Calculated properties

Task: estimate the ωB97M-V/C-PCM//B3LYP-D4 with no outer waters result for the reaction [MoO₃(OH)]⁻ + C₆H₈O₇ ⇌ [MoO₂(C₆H₆O₇)(OH)]⁻ + H₂O in aqueous solution (ligand, in any protonation state: citrate) (remark: not checked against measurements, and ωB97M-V/SMD's mean absolute error on binding constants is 8.1 log units).
Answer: log10 of the equilibrium constant at 25 °C 9.1

Q: What does transition-state theory with Eckart tunneling on ωB97M-V//ωB97X-D3(BJ) give for HfF₄ + SiH₄ → Hf(SiH₃)F₃ + HF (silylation, gas phase) (remark: not checked against measurements)?
A: The log10 of the reaction probability per collision (100 °C, high-pressure limit) is -31.3, the log10 of the reaction probability per collision (200 °C, high-pressure limit) is -25.2, the log10 of the reaction probability per collision (300 °C, high-pressure limit) is -21.3 and the log10 of the reaction probability per collision (400 °C, high-pressure limit) is -18.5.

Task: estimate the HSE06 result for a Cᵢ center in ordered InAs₀.₂₅P₀.₇₅ [P4̄3m] (an ordered alloy) (remark: a lower state may be missing; this method missed its lab check on levels).
Answer: zero phonon line (electron capture at charge +1) 0.60 eV, relaxation energy (electron capture at charge +1) 0.36 eV, mean phonon energy (electron capture at charge +1) 57 meV and classical barrier to nonradiative capture (electron capture at charge +1) 0.04 eV

Task: estimate the r2SCAN result for Ba₄Bi₃ [I4̄3d] (r2SCAN structure) (remark: without dispersion, so weakly bound layers or chains may lie too far apart).
Answer: ballistic conductance per area (across the (001) plane) 0.171 ×10¹⁵ S/m², ballistic conductance per area (across the (110) plane) 0.166 ×10¹⁵ S/m² and ballistic conductance per area (across the (111) plane) 0.166 ×10¹⁵ S/m²